{"compound": "antiperovskite Sc3InN", "space_group": "Pm-3m", "method": "phonons alone in r2SCAN, at 300 K", "r2SCAN electron mean free path at 300 K [nm]": 9.8}
{"compound": "La2Au3Al4Ge", "space_group": "No. 99", "method": "r2SCAN meta-GGA", "calculated density [g/cm^3]": 8.39, "decomposition energy (negative if stable) [meV/atom]": -4, "cohesive energy (E_coh) [eV per atom]": 4.43, "DOS(E_F) [per eV per atom]": 0.38}
{"compound": "o-triiron boride", "system": "(201) face", "method": "r2SCAN meta-GGA", "surface energy [J/m²]": 2.7}
{"compound": "molybdenum trioxide (MoO3)", "space_group": "No. 60", "system": "(010) face", "lab value": "MoO3 (Pnma): ionisation energy = 9.5 eV", "method": "GGA-PBEsol", "valence band maximum below the vacuum level [eV]": 7.6}
{"compound": "Fe2CuGe2", "space_group": "No. 51", "method": "r2SCAN meta-GGA", "B_0 [GPa]": 119}
{"compound": "MgZnSeS", "space_group": "No. 156", "method": "Slack's formula on r2SCAN's elastic constants", "lattice thermal conductivity at 300 K from the Slack model [W/(m K)]": 3.8}
{"compound": "PtSi3P2", "space_group": "No. 1", "method": "r2SCAN+rVV10", "elastic shear modulus [GPa]": 92, "E [GPa]": 225}
{"compound": "Na6Au2Zn", "space_group": "No. 12", "method": "r2SCAN meta-GGA", "mean atomic volume [Å³/atom]": 27}
{"compound": "Ti2Nb3", "space_group": "No. 139", "method": "GGA-PBEsol", "ΔH_f [eV per atom]": 0.1}
{"compound": "CuHg2InS4", "space_group": "No. 31", "method": "r2SCAN meta-GGA", "calculated density [g/cm^3]": 6.26, "decomposition energy (negative if stable) [meV/atom]": 16, "cohesive energy (E_coh) [eV per atom]": 2.79, "DOS(E_F) [per eV per atom]": 0.00}
{"compound": "Hg4Se3S", "space_group": "No. 31", "method": "HSE06 hybrid DFT", "calculated band gap [eV]": 0.0}
{"compound": "monoclinic wolframite scandium niobate", "method": "r2SCAN+rVV10", "ΔH_f [eV per atom]": -3.4}